crystal & symmetry & case & method & remark & result \\
\hline
tetragonal Sc$_2$Pt$_4$AlSi$_3$ & P$\bar{4}$m2, #115 & Ge-on-Si substitution (Ge$_\text{Si}$) (8-fold site), 1 in 12 & r2SCAN+SOC & - & ΔE$_{sub}$ 0.5 eV \\
monoclinic ZrCrTa$_2$C$_4$ & C2/m, #12 & - & HSEsol & - & density of states within about 0.4 eV of the Fermi energy 0.158 states/eV per atom; electron spin polarization in an energy window around E$_F$ -28.77 %; maximum site-projected spin moment 2.606 Bohr magnetons \\
Pd2Mn2PtNi2 & Amm2 & - & MACE-MPA-0 (machine-learned potential) & not the ground state & incompressibility 153 GPa \\
cubic MgZrPdCu(110) slab & F$\bar{4}$3m, #216 & 13.6 Å film & r2SCAN & - & mean nearest-neighbour (NN) spacing 2.707 Å; vertical distance between the film's topmost and bottommost nuclei 11.50 Å; closest atom–atom distance 2.629 Å \\
tetragonal ScHf$_2$Pt$_2$ & P4/mbm, #127 & neutral Sc vacancy (V$_\text{Sc}$), 30-atom cell & PBEsol & - & density of states within about 0.4 eV of the Fermi energy 0.846 states/eV per atom \\
orthorhombic Lu$_6$PS$_4$ & Cmcm, #63 & - & PBEsol & - & density of states within about 0.4 eV of the Fermi energy 0.508 states/eV per atom \\
tetragonal CoAl$_2$S$_4$ & I4$_1$/amd, #141 & Hg-on-Al substitution (Hg$_\text{Al}$), 1 in 8 & HISS & not the ground state; doubtful: the moment doesn't fit the electron count, so bands are partly filled on this k-mesh & calculated largest gap near E$_F$ 1.312 eV; calculated highest occupied to lowest unoccupied eigenvalue gap 0.000 eV; total spin magnetic moment of the cell 12 Bohr magnetons; maximum site-projected spin moment 2.613 Bohr magnetons \\
Y5SnS4 & I4/m & Br substituting for S, 1 in 12 & PBEsol & - & ΔE$_{sub}$ 1.7 eV \\
orthorhombic TaNiGe(001) slab & Pnma, #62 & 7.1 Å film & HSE06 & - & calculated electronic band gap 0.0 eV \\
hexagonal Hf$_3$Zr$_2$Ge$_3$ & P6$_3$/mcm, #193 & Ga-on-Ge substitution (Ga$_\text{Ge}$), 1 in 12 & PBEsol & - & density of states within about 0.4 eV of the Fermi energy 0.500 states/eV per atom \\
ZrPtSi & P-62m & (10-10) surface, 15.1 Å film & HSE06 & - & calculated electronic band gap 0.0 eV \\
trigonal La$_2$PbI$_2$ & P$\bar{3}$m1, #164 & isolated sheet, 2 layers & LDA & - & calculated electronic band gap 0.3 eV \\
tetragonal ScCoIn$_5$ & P4/mmm, #123 & neutral In vacancy (V$_\text{In}$) (11-fold site), 28-atom cell & PBEsol & - & density of states within about 0.4 eV of the Fermi energy 0.479 states/eV per atom \\
cubic ZrNH(110) slab & F$\bar{4}$3m, #216 & 8.8 Å film & r2SCAN+SOC & - & calculated minimum direct energy gap 1.771 eV \\
orthorhombic AgCu$_2$PS$_4$ & Pmn2$_1$, #31 & Au-on-Ag substitution (Au$_\text{Ag}$), 1 in 4 & PET-OMAD-S (machine-learned potential) & - & ΔE$_{sub}$ 0.6 eV \\
monoclinic Al$_4$GaInN$_2$P$_4$ & Cm, #8 & - & r2SCANh & - & mixing enthalpy with respect to Imm2 InAl$_2$NP$_2$ and Imm2 GaAl$_2$NP$_2$ 0.762 meV per atom \\